First-principles data

| Crystal | Symmetry | Case | Functional | Remark | Result |
|---|---|---|---|---|---|
| Nb4BSi | P4/mcc | (101) slab, slab thickness = 3.8 Å | DFT-HSE06 | - | density of states within about 0.2 eV of the Fermi energy 0.554 states/eV per atom |
| ReBa2LiN4 | P21/m | W-on-Re substitution (W_Re), with 12.5% tungsten | DFT-PBEsol | - | M_tot per cell 1 Bohr magnetons; largest single-site spin moment (m_max) 0.320 Bohr magnetons |
| Sr2AuSb | Fm-3m | - | r²SCAN+rVV10 | - | calculated band gap 0.80 eV |
| VMoTa4C6 | C2/m | - | DFT-r2SCAN | - | minimum atomic pair distance r_min 2.157 Å |
| Pd6HfGe4 | P-6m2 | - | DFT-r2SCAN | - | density of states within about 0.4 eV of the Fermi energy 0.333 states/eV per atom |
| Sc6IrTe2 | P-62m | - | rVV10 | - | density of states within about 0.4 eV of the Fermi energy 1.060 states/eV per atom |
| PdHf6As2 | P31m | Y-on-Hf substitution (Y_Hf) (4-fold site), 1 in every 18 substituted | SOGGA | - | density of states within about 0.4 eV of the Fermi energy 0.613 states/eV per atom |
| GaAgBaGe2 | I-4m2 | - | PET-MAD-S 1.6 (machine-learned potential) | - | E_f -0.41 eV/atom |
| Hg2Cd2STe3 | R3m | (11-20) slab, slab thickness = 11.2 Å | HSEsol | - | E_vac − E_VBM 5.68 eV |
| TaTiAlO6 | P42nm | neutral Ta-on-Al antisite (Ta_Al), 36-atom supercell, referenced to the pure elements | DFT-HSE06 | doubtful: it includes the strain energy of another functional's geometry | defect formation enthalpy ΔH_f 1.29 eV |
| Al2GaBAs4 | R3m | neutral Al vacancy (V_Al) (site 1 of 2), 32 atoms/cell | DFT-HSE06 | doubtful: the moment doesn't fit the electron count, so bands are partly filled on this k-mesh | calculated E_gap (HOMO-LUMO) 0.000 eV; M_tot per cell 2 Bohr magnetons; largest single-site spin moment (m_max) 0.380 Bohr magnetons |
| AuCuCs2Cl2Br4 | I4/mmm | (100) slab, slab thickness = 7.5 Å | DFT-HSE06 | - | calculated band gap 1.93 eV |